Simulation summary

[r2SCAN] In2Mg9O12 (No. 164): E_form = -2.7 eV atom⁻¹
[r2SCAN+rVV10] AlIn2Sb3 (No. 119): E_form = -0.2 eV atom⁻¹
[vdW-DF3-opt2] Sr6Pb12O4H4S15Br2 (No. 12): E_form = -1.3 eV atom⁻¹
[r2SCAN+rVV10] Ru2AsP (P21/m): E_form = -0.5 eV atom⁻¹
[r2SCAN] CsRb5BaBi4Zr4O18 (P2/m): E_form = -2.3 eV atom⁻¹
[r2SCAN+rVV10] TaBiSr2O6 (No. 14): E_form = -2.8 eV atom⁻¹
[r2SCAN] Sc2Y2CsGeS4 (No. 166): E_form = -1.9 eV atom⁻¹
[r2SCAN] RuSiAsP (No. 62): E_form = -0.3 eV atom⁻¹
[r2SCAN] MnP2 (Pnnm): E_form = -0.4 eV atom⁻¹
[r2SCAN] AlZn6AgTe2S6 (No. 8): E_form = -0.8 eV atom⁻¹
[HSE06] TaZnSbO6 (No. 102): E_form = -2.0 eV atom⁻¹
[r2SCAN+rVV10] Cd14GeSe16 (No. 8): E_form = -0.7 eV atom⁻¹
[r2SCAN+U] VHgO3 (No. 62): E_form = -1.6 eV atom⁻¹
[r2SCAN] Na6O7C2 (No. 148): E_form = -1.7 eV atom⁻¹
[HSE06] ordered Ga0.5Al1.5O3 (No. 74): E_form = -2.8 eV atom⁻¹
[r2SCAN] ScZr3C4 (Pm-3m): E_form = -0.8 eV atom⁻¹
[r2SCAN+rVV10] thallium tungstate (Tl2WO4) (No. 2): E_form = -1.8 eV atom⁻¹ [experiment: Tl2WO4 (phase not stated): formation enthalpy -1159 kJ/mol (298 K)]
[HSEsol] La3Mg4Cd4Hf2Ta3O24 (P1): E_form = -2.8 eV atom⁻¹
[HSEsol] EuBi11O11(SO3)6F (P1): E_form = -1.4 eV atom⁻¹
[r2SCAN] Ca3CsO (No. 38): E_form = -1.2 eV atom⁻¹
[B3LYP] PtMg2O4 (No. 74): E_form = -2.0 eV atom⁻¹
[r2SCAN] CsTh2Ni6Si6 (I4/mmm): E_form = -0.6 eV atom⁻¹
[r2SCAN+rVV10] ordered ZnPtW1.5Mo0.5S8 (No. 35): E_form = -0.5 eV atom⁻¹
[r2SCAN] β-molybdenum monoboride: E_form = -0.5 eV atom⁻¹ [experiment: MoB (phase not stated): formation enthalpy -21 kcal/mol (298 K)]
[r2SCAN] titanium diantimonide (TiSb2) (No. 140): E_form = -0.4 eV atom⁻¹
[HSE06] CdSe (Fm-3m): E_form = -0.6 eV atom⁻¹ [experiment: CdSe (P63mc): formation enthalpy -145.62 kJ/mol]
[r2SCAN] half-Heusler PtMgSb (No. 216): E_form = -0.8 eV atom⁻¹
[r2SCAN] SmNiSi2 (Cmcm): E_form = -0.9 eV atom⁻¹
[r2SCAN+rVV10] AgMgCl3 (R-3): E_form = -1.6 eV atom⁻¹
[r2SCAN+rVV10] Bi3Zr2Li (No. 115): E_form = -0.4 eV atom⁻¹
[r2SCAN] LuCsO2 (No. 122): E_form = -2.8 eV atom⁻¹
[r2SCAN] Al5CuO8 (No. 216): E_form = -2.9 eV atom⁻¹